Simulation summary

DFT (PBEsol) run on MgBi₄O₈ in P-1 (remark: without LO-TO splitting) finished: highest zone-center phonon frequency = 526 cm⁻¹
DFT (PBEsol) run on Sr₅CaAg₄Zn₂ in C2/m, at 4 GPa (remark: without LO-TO splitting) finished: highest zone-center phonon frequency = 186 cm⁻¹
PET-OMat-S (machine-learned potential) run on Sr4Ir2Pt2C3N in Fmmm (remark: without LO-TO splitting) finished: highest zone-center phonon frequency = 904 cm⁻¹
PET-OMat-S (machine-learned potential) run on HfTiInAl in P4mm (remark: without LO-TO splitting) finished: highest zone-center phonon frequency = 305 cm⁻¹